C6H4N2O5 in P212121, No. 19 was studied in r2SCAN+rVV10, where its avg. Bader charge (C) equals 0.24 e, its avg. Bader charge (H) equals 0.27 e, its avg. Bader charge (O) equals -0.64 e and its avg. Bader charge (N) equals 0.34 e. Ca6InSi2 in Immm, No. 71 was studied in DFT (r2SCAN), where its avg. Bader charge (Ca) equals 1.24 e, its avg. Bader charge (In) equals -2.52 e and its avg. Bader charge (Si) equals -2.15 e. La4SnSiTe2 in P2/m, No. 10 was studied in r2SCAN+rVV10, where its avg. Bader charge (La) equals 1.55 e, its avg. Bader charge (Sn) equals -1.71 e, its avg. Bader charge (Si) equals -1.88 e and its avg. Bader charge (Te) equals -1.31 e. Ba5PdAu2O in Cmc21, No. 36 was studied in DFT (r2SCAN), where its avg. Bader charge (Ba) equals 1.19 e, its avg. Bader charge (Pd) equals -1.52 e, its avg. Bader charge (Au) equals -1.48 e and its avg. Bader charge (O) equals -1.45 e.